{"compound": "Ta₂Nb₄Mo₃W₃", "space_group": "No. 139", "method": "r2SCAN+SOC", "density of electronic states g(E) within roughly 0.4 eV on either side of the Fermi level [states/eV per atom]": 0.723, "energy of mixing ΔE_mix (reference states: TaNb₂Mo₃ and TaNb₂W₃, both in space group P4/mmm) [meV per atom]": 1.786}
{"compound": "ilmenite CdSnO₃", "method": "DFT-HSE06", "calculated VBM–CBM gap [eV]": 2.80, "experiment": "band gap = 3.07 eV (ilmenite)"}
{"compound": "HfTe2", "space_group": "P63mc", "system": "+2% biaxial strain in the (0001) plane", "method": "DFT-HSE06", "calculated VBM–CBM gap [eV]": 0.34}
{"compound": "Sn₂Si₃C₃", "space_group": "No. 6", "system": "+0.5% biaxial strain in the (100) plane", "method": "PET-MAD-S 1.6 (machine-learned potential)", "E_strain [meV per atom]": 0.381, "average in-plane stress (σ_xx + σ_yy)/2 (tensile > 0) [GPa]": 0.615}
{"compound": "Li₂PtAl", "space_group": "No. 216", "method": "BLYP", "density of electronic states g(E) within roughly 0.2 eV on either side of the Fermi level [states/eV per atom]": 0.357, "average band velocity magnitude at E_F [10⁵ m/s]": 8.254, "free-carrier plasma energy averaged over all directions [eV]": 7.068, "bulk resistivity × MFP, directional mean [10⁻¹⁶ Ω m²]": 9.026}
{"compound": "SiO2", "space_group": "C2221", "system": "+4.5% uniaxial strain along [001]", "method": "PET-MAD-S 1.6 (machine-learned potential)", "remark": "doubtful: the cell's symmetry or starting geometry may have kept it from a lower structure", "E_strain [meV per atom]": 4.706, "uniaxial stress (+ tensile, − compressive) [GPa]": 0.556}
{"compound": "Cs₂MgCdAs₂", "space_group": "No. 115", "method": "BEEF-vdW", "calculated VBM–CBM gap [eV]": 0.55}
{"compound": "Mg₃InGaO₆", "space_group": "No. 160", "method": "DFT-r2SCAN", "static ε_r": 8.4}
{"compound": "BaAlSiN3", "space_group": "P21", "method": "G0W0+BSE", "refractive index n at 589 nm with electron-hole interaction": 2.316}
{"compound": "CNH6F", "space_group": "R3m", "system": "+1.5% biaxial strain in the (0001) plane", "method": "HSE06+D3", "cell length a [Å]": 4.433, "volumetric mass density [g cm⁻³]": 1.141, "mean NN distance [Å]": 1.128, "shortest F nearest-neighbour distance [Å]": 1.613, "longest F–X distance (X = first-shell neighbor) [Å]": 1.613, "ε_zz (z normal to the (0001) plane) [%]": -1.847}
{"compound": "Zn₄S₃Se", "space_group": "No. 25", "method": "DFT-PBEsol", "static ε_r": 9.4}
{"compound": "Al₃P₂As", "space_group": "No. 31", "method": "DFT-HSE06", "calculated VBM–CBM gap [eV]": 1.97}